DFT results

| compound | space group | case | theory | density of states within about 0.4 eV of the Fermi energy [states/eV per atom] |
|---|---|---|---|---|
| Au2GeSb | R-3m | - | HISS | 0.376 |
| SnZn₂Ru₄Ge | No. 123 | neutral Zn vacancy defect (VZn) (14-fold site), 32 atoms/cell | PBEsol | 1.002 |